DFT results

Zr3Fe4Sn4 in Pnma; r2SCAN; mean Bader atomic volume of zirconium 15.7 Å3; mean Bader atomic volume of iron 14.7 Å3; mean Bader atomic volume of tin 23.3 Å3
Ba<sub>2</sub>AuBi in Fm-3m; r²SCAN+rVV10; second-order elastic constant C<sub>11</sub> 66.5 GPa; second-order elastic constant C<sub>12</sub> 19.3 GPa; second-order elastic constant C<sub>44</sub> 14.1 GPa
Ce(H<sub>2</sub>PO<sub>2</sub>)<sub>3</sub>·H<sub>2</sub>O in P-1; r²SCAN+rVV10; K<sub>0</sub> 27 GPa
EuReN<sub>3</sub> in C2/c; r2SCAN; formation energy from the elements -0.74 eV atom⁻¹